α-Al2O3 in R-3c, N on O's site, charge +2, C1 symmetry
functional: r2SCAN meta-GGA
N-O bond distance at the defect site: 1.481 Å
net spin magnetic moment: 1 μB

cubic boron monoarsenide in F4̄3m, No. 216, substitutional antimony impurity at the arsenic site, neutral point defects, number density 1·10²⁰ cm⁻³
functional: PBEsol (partly with r2SCAN force constants) + T-matrix and Boltzmann transport
remark: the same calculation in r2SCAN missed its lab check
mean defect scattering rate of 1.5 THz phonons: 0.13 ns⁻¹
mean defect scattering rate of 2 THz phonons: 0.52 ns⁻¹
mean defect scattering rate of 3 THz phonons: 6.7 ns⁻¹
mean defect scattering rate of 4 THz phonons: 65 ns⁻¹
mean defect scattering rate of 6 THz phonons: 26 ns⁻¹
mean defect scattering rate of 8 THz phonons: 18 ns⁻¹